Simulation summary

DFT-r2SCAN gives Ta<sub>Ge</sub> in beta-molybdenum digermanide (#139) (on 1 of 18 sublattice sites) a density of states within about 0.4 eV of the Fermi energy of 0.252 states/eV per atom.
r²SCAN+rVV10 predicts that Bi<sub>Ta</sub> in Hf<sub>3</sub>TaMn<sub>4</sub> (#123) (on 1 of 4 sublattice sites) has a density of states within about 0.4 eV of the Fermi energy of 0.869 states/eV per atom, an electron spin polarization in an energy window around E<sub>F</sub> of -41.22 % and a highest spin moment of any atom of 2.886 μB.
MVS predicts that A15 V3Ir (Pm-3n) has a density of states within about 0.4 eV of the Fermi energy of 0.739 states/eV per atom.
DFT-HSE06 gives Pb substituting for Mg in Mg2C3 (Pnnm) (1 in 16) a substitutional energy of 3.6 eV.